{"compound": "LuC3O6H3", "space_group": "R3m", "method": "LDA", "atomic volume [A^3/atom]": 8.7}